rocksalt barium oxide in Fm-3m, #225; DFT (PBEsol); lattice constant a: 5.489 angstrom [experiment: a = 5.523 Å (face-centred cubic)]
clinoenstatite-type magnesium metagermanate, Ca replacing Mg (Ca_Mg) (site 2 of 2), substituted fraction x = 1/8; DFT (r2SCAN); substitution energy: -0.48 eV
B3Si in Imma, Fe substituting for Si (site 1 of 2), 1 in 8; hybrid DFT (HSE06); lattice constant a: 8.405 angstrom; length of lattice vector b: 12.57 angstrom; lattice constant c: 6.163 angstrom; average bond length at the dopant site (2 nearest neighbors): 2.107 angstrom; change in average atomic volume: 0.553 %
LiCaAs, (001)-oriented film, thickness t ≈ 8 Å; HISS; calculated minimum direct energy gap: 1.341 eV
Sc3Cu2Ga9 in Immm, #71; DFT (r2SCAN); N(E) within ~0.4 eV of EF: 0.322 states/eV per atom
chalcopyrite cadmium silicon arsenide in I-42d, #122, Pd replacing Cd (Pd_Cd), substituted fraction x = 1/10; DFT (r2SCAN); substitution energy: 0.82 eV
Sc3P in Pnma, #62, Hf replacing Sc (Hf_Sc) (3-fold site), substituted fraction x = 1/24; DFT (r2SCAN); lattice constant a: 6.767 angstrom; length of lattice vector b: 8.437 angstrom; lattice constant c: 5.762 angstrom; average bond length at the dopant site (3 nearest neighbors): 2.721 angstrom; change in average atomic volume: -0.384 %
Y2CI2 in P-3m1, #164; HSE06+D3; calculated band-gap energy: 1.15 eV
Sc4Sb3S in Cmmm, #65; DFT (r2SCAN); N(E) within ~0.4 eV of EF: 0.343 states/eV per atom; shear modulus (VRH average): 46.88 GPa; aggregate Young's modulus Y (VRH): 116.5 GPa; Poisson's ratio (Hill): 0.242; longitudinal wave velocity of the polycrystalline aggregate: 5.199 km s⁻¹; aggregate shear-wave velocity VS: 3.034 km s⁻¹
Ba2NiCu (11-20) surface in R3m, #160, 4.3 Å thick; DFT (LDA); N(E) within ~0.2 eV of EF: 0.851 states/eV per atom
Y4InSnC2 in P-6m2, #187; DFT (PBEsol); bulk modulus B: 77 GPa
SnInS2Br in P21/m, #11, free-standing 2D crystal, number of layers: 1; WC; EA: 4.28 eV
Ge4Si5C3 in P3m1, #156, neutral C vacancy defect (Vac_C) (site 2 of 3), 36-atom supercell, elemental reference states; SCAN (remark: doubtful: it includes the strain energy of another functional's geometry); defect formation energy: 1.15 eV
TaW3Mo4 in Pmmm, #47, vanadium replacing Mo (next to 8 W), substituted fraction x = 1/16; SG4 (remark: doubtful: it includes the strain energy of another functional's geometry); substitution energy: -0.24 eV
Ca2Zn2Bi3 in P-1, #2, Pb replacing Bi (Pb_Bi) (next to 1 Bi, 6 Ca and 1 Zn), substituted fraction x = 1/12; DFT (LDA) (remark: doubtful: it includes the strain energy of another functional's geometry); substitution energy: 0.34 eV
CdSnO3 (cadmium metastannate) in R3c, #161; MACE-MPA-0 (machine-learned potential); bulk modulus B: 147 GPa [experiment: CdSnO3 (phase not stated): bulk modulus = 185 GPa]
Sc4SbBi3 in P2/c, #13; DFT (PBEsol); volume: 25.7 Å³/atom
AuAsTe4 (010) surface in C2/m, #12, 8.4 Å thick; PET-OMat-S (machine-learned potential); γ_surf: 0.24 J/m2
Y4PtZn2Al in R-3m, (11-20) surface, 12.4 Å film; r2SCAN+SOC; E_vac − EF: 3.60 eV
Ca2CoIn8 in P4/mmm, neutral In vacancy (site 1 of 3), 33-atom cell; DFT (r2SCAN); N(E) within ~0.4 eV of EF: 0.482 states/eV per atom
SrMgAu5 (100) surface in I-4m2, #119, 14.3 Å thick; hybrid DFT (HSE06); N(E) within ~0.2 eV of EF: 0.225 states/eV per atom
Ti3Pt2Si3 in Cmcm, #63; DFT (PBEsol); N(E) within ~0.4 eV of EF: 0.593 states/eV per atom
KInO2 (11-20) surface in P63/mmc, #194, 5.0 Å thick; HISS; EA: 1.82 eV
MgSeO3 (magnesium selenite) in Pnma, #62; hybrid DFT (HSE06); calculated band-gap energy: 5.64 eV
TiS2 in I4/m, neutral S-on-Ti antisite, 36-atom cell; hybrid DFT (HSE06); calculated largest energy gap near the Fermi level: 1.203 eV; calculated energy of the lowest unoccupied state relative to the highest occupied state: 1.203 eV [experiment: undoped TiS2 (1T, P-3m1): band gap = 0.17 eV]
La3Zn2Sn2 in Immm, #71; r2SCAN+D3(BJ); N(E) within ~0.4 eV of EF: 0.764 states/eV per atom
ilmenite lithium niobate, Sb replacing Nb (Sb_Nb), substituted fraction x = 1/8; DFT (r2SCAN); lattice constant a: 5.216 angstrom; lattice constant c: 14.23 angstrom; average bond length at the dopant site (6 nearest neighbors): 1.999 angstrom; change in average atomic volume: 0.267 %
MnFe3 (0001) surface in P63/mmc, #194, 7.8 Å thick; TM; E_vac − EF: 4.63 eV
PdAuSn4 in P4/mmm, Cd substituting for Sn, 25% Cd; DFT (r2SCAN); lattice constant a: 4.594 angstrom; lattice constant c: 6.580 angstrom; average bond length at the dopant site (10 nearest neighbors): 3.088 angstrom; change in average atomic volume: -3.317 %
Mg2AuAl in Fmmm; EAM (force field) (remark: doubtful: it relaxed to a cell whose proportions differ from the given one's by over 8%); alloy formation enthalpy from the I4/mmm parent compounds Mg3Al and Au3Al: 107.7 meV/atom
reidite (zirconium silicate), Au replacing Zr (Au_Zr), with 12.5% gold; DFT (r2SCAN); net spin magnetisation per cell: 1 Bohr magnetons; highest spin magnetic moment among all atomic sites: 0.405 Bohr magnetons
Ba4MgIn in P4/mmm, #123; PET-MAD-S 1.6 (machine-learned potential); min. optical phonon freq. at Γ (imag. as negative): 25.40 cm⁻¹